Simulation summary

Within PBEsol, WMoN2 (P3m1) is found to have a bulk modulus K of 301 GPa.
ScZnAlO4 (scandium zinc aluminum oxide) (R3m, #160) (-1.2% biaxial strain in the (0001) plane) was studied in r²SCAN, where its m_e* equals 0.44 m₀.
1T-NiTe2 (P-3m1) (-1% uniaxial strain along [0001]) was studied in PBE+D3(BJ), where its lattice parameter a equals 3.846 Å, its unit-cell edge length c equals 5.068 Å, its D_calc equals 8.029 g/cm^3, its mean nearest-neighbor separation equals 2.575 Å, its shortest Te–neighbor distance in the first coordination shell equals 2.575 Å and its distance from Te to its farthest first-shell neighbor equals 2.575 Å. When unstrained NiTe2 (melonite, P-3m1) is measured, the density is 7.575 g/cm³ (X-ray density). When unstrained NiTe2 (melonite, cadmium iodide type, P-3m1) is measured, a = 3.869, c = 5.308 Å.
Within PBEsol, In3Ga3PAs5 (Pmm2) (+1.5% uniaxial strain along [001]) is found to have a strain energy of 1.087 meV atom⁻¹ and an applied uniaxial stress (σ > 0 for tension) of 0.969 GPa.